Simulation summary

1. Al1 Ga2 In3 N6 (R3, rhombohedral): r2SCAN meta-GGA formation energy per atom -0.4 eV atom⁻¹
2. Al2 Ir2 La1 (P4/nmm, tetragonal): r2SCAN meta-GGA formation energy per atom -1.0 eV atom⁻¹
3. Au1 Bi1 In1 (P6₃mc, hexagonal): r2SCAN+SOC (remark: doubtful: it includes the strain energy of another functional's geometry) formation energy per atom -0.1 eV atom⁻¹
4. Nb4NiInC2 (P-6m2): MACE-MPA-0 (machine-learned potential) formation energy per atom -0.4 eV atom⁻¹